Calculated properties

Si, Cu substitutional, charge +1, spin 1, about C3v symmetry, nucleus: Si with 4 Si at 2.35 to 2.38 Å, 5.87 Å from the atom with the most spin, mean of 3 alike by PBEsol on HSE06 geometries (remark: the ground state is unsure; the isotropic part lacks core polarization) → A_iso(²⁹Si) -4.26 MHz, anisotropic ²⁹Si hyperfine constant b (A∥ = a + 2b) -1.51 MHz
4H-SiC, W at an interstitial site, 4H polytype, charge +3, spin 1/2, about Cs symmetry, nucleus: Si with 3 C at 1.75 to 1.91 Å and 1 W at 2.25 Å, 2.25 Å from the atom with the most spin by r2SCAN on HSE06 geometries (remark: the isotropic part lacks core polarization) → A_iso(²⁹Si) 8.39 MHz, anisotropic ²⁹Si hyperfine constant b (A∥ = a + 2b) 0.95 MHz
beta-Si3N4, N vacancy defect paired with a Si-on-N antisite, charge -1, spin 1/2, on the N site with 3 Si at a mean 1.74 Å and the N site with 3 Si at a mean 1.74 Å, about C1 symmetry, nucleus: Si with 3 N at 1.75 to 1.77 Å, with the most spin by DD-PBE0 on HSE06 geometries (remark: this charge is never the stable one; the isotropic part lacks core polarization) → A_iso(²⁹Si) -735 MHz, anisotropic ²⁹Si hyperfine constant b (A∥ = a + 2b) -40.8 MHz